Simulation summary

Compound; System; Functional; Remark; ⁶⁷Zn C_Q [MHz]; Quadrupole asymmetry parameter η
amorphous InGaZnO4; "Zn atom (bonded to 3 O and 1 H; to 4 O without the defect; 1.72 Å from the defect) at an O vacancy holding one H (charge +1; as H on metal; the missing O was bonded to 2 Ga and 2 Zn; nearest metals Zn at 1.7 Å, Ga at 1.7 Å, Ga at 2.3 Å, Zn at 2.6 Å and Zn at 3.6 Å)"; r²SCAN; "such values missed their lab check; a learned potential made the glass"; 30.0; 0.70